Computed values

| compound | symmetry | system | method | remark | result |
|---|---|---|---|---|---|
| Cu (111), bare | - | reaction BuCN → C5H8N* + H* (by C-H scission; BuCN = pentanenitrile), 0.88 nm² supercell | rev-vdW-DF2//r2SCAN+rVV10 | r2SCAN+rVV10 missed its lab check on barriers | activation barrier (from the adsorbed state) 1.27 eV; transition-state energy (relative to the separated reactants) 0.56 eV |
| NiCp adsorbed on Al/Ni-terminated NiAl(110) precovered with 3.7 I per nm² | - | surface cell area 1.64 nm² | r2SCAN+rVV10//rev-vdW-DF2 | the same calculation in rev-vdW-DF2 missed its lab check on clean surfaces; the clean surface's cell may differ in width | change in adsorption energy from the clean surface (positive if weaker) -0.11 eV |
| MgIr₃Si₇ | R-3c | structure optimized with r2SCAN | r2SCAN + spin-orbit coupling | - | product ρλ of resistivity and mean free path (constant mean free path, along a) 27.5 ×10⁻¹⁶ Ω m²; product ρλ of resistivity and mean free path (constant mean free path, along c) 30.1 ×10⁻¹⁶ Ω m²; product ρλ of resistivity and mean free path (constant mean free path, from the conductivity's mean over directions) 28.3 ×10⁻¹⁶ Ω m² |
| the reaction SiHF3* → SiHF2* + F* on Ru/Si-terminated CsCl-type RuSi(110) | - | - | harmonic transition-state theory on optB88-vdW//rev-vdW-DF2 | the same calculation in rev-vdW-DF2 missed its lab check on barriers; the barrier may be too low, as DFT didn't follow the whole path; it probably has a faster way to split; DFT didn't follow the whole path | log10 of the backward rate constant in s⁻¹ (300 °C, per site at unit coverages) -0.2; log10 of the reaction probability per collision from the gas (300 °C) -10.0 |
| polar orthorhombic Hf₀.₅Zr₀.₅O₂ (space group 29) with cation-site Bi at 18.8% and compensating O vacancies on 4.69% of the O sublattice | - | relaxed lattice parameters and positions (zero stress), one Hf₁₃Zr₁₃Bi₆O₆₁ SQS, no configurational averaging | r2SCAN+rVV10 | - | effective coordination number of O 3.3; mean bond length of O 2.151 Å |
| corundum (aluminum(III) oxide) | - | aluminum-site tantalum | DD-RSH-CAM | a further charge may be stable | highest stable charge 2 e |
| isolated neutral Nb–Ta atom pair | - | pair energy minus the sum of the isolated-atom energies, lowest state found | scalar-relativistic LDA | not checked against measurements | interaction energy (0.35 Å apart) 10023.8 eV; interaction energy (0.4 Å apart) 6868.1 eV; interaction energy (0.45 Å apart) 4814.3 eV; interaction energy (0.5 Å apart) 3389.9 eV; interaction energy (0.6 Å apart) 1773.5 eV; interaction energy (0.7 Å apart) 1003.2 eV |
| OH-terminated MgO(111) (initial bridging hydroxyl density 13.1 nm⁻²) with HF adsorbed at a coverage of 8.7 nm⁻² | - | reaction HF(g) → HF(surface, split or whole), 0.92 nm² surface cell | RPBE//r2SCAN+rVV10 | not checked against measurements; a rebuilt layer, which a real surface needn't reach | mean reaction energy (from zero up to this coverage) -1.29 eV; mean reaction energy (from 6.6 per nm² up to this coverage) -1.39 eV |
| amorphous indium gallium zinc oxide with an atomic ratio of In:Ga:Zn = 3:1:1 | - | O atom (of a hydroxyl; neighbours In at 2.13 Å (which has 6 O), In at 2.18 Å (6 O), In at 2.25 Å (6 O); H at 0.975 Å; 0.98 Å from the defect) at interstitial H (charge +1; as a hydroxyl; nearest metals In at 2.4 Å, In at 2.5 Å, In at 2.6 Å, Ga at 3.1 Å and In at 3.1 Å) | r²SCAN | not checked against measurements; a learned potential made the glass; without the cell's charged background, about 0.2 eV higher per unit of positive charge; with the core hole its sign may differ | initial-state O 1s binding-energy shift (relative to its element's mean in the defect-free film) 1.19 eV; initial-state O 1s binding-energy shift (relative to the same atom without the defect) 2.02 eV |
| gaseous GaC6H16NO in the saturated vapor over solid Ga2(dmae)2(Me)4 | - | molecular crystal, space group Pna21, hypothetical packing copied from the In analogue | rev-vdW-DF2 | this method missed its lab check on differences between like compounds; melting and decomposition are ignored; this method overstates metal-organics' vapor pressures, on average over tenfold; this functional's sublimation energies depend on the pseudopotentials | mole fraction (at the temperature where the vapor pressure is 1 Torr) 0.41 |
| splitting of chemisorbed CH₂C into adsorbed CHC and a hydrogen adatom on Al-terminated Al₃Ta(110) | - | - | RPBE//rev-vdW-DF2 | - | activation barrier from the adsorbed reactant 1.32 eV |
| Si2N2O | Cmc21 | F on O's site next to a vacancy of Si, in its lowest form at each charge | DD-r2SCAN | not checked against measurements | relaxation volume (charge -1, Fermi level at the valence band top) 4.8 Å³; relaxation volume (charge -1, Fermi level at the conduction band bottom) -5.3 Å³ |